Simulation summary

When non-crystalline Ge₃₄Si₈Te₅₁Se₇ is calculated with r2SCAN with HSE06's shift (remark: a learned potential made the glass), the index of refraction at 1550 nm is 3.983.

We ran DFT (r2SCAN) on non-crystalline 69.8SiO₂-18.3Al₂O₃-11.8CaO (mol%) (remark: a learned potential made the glass) and found that its ε_s is 5.42.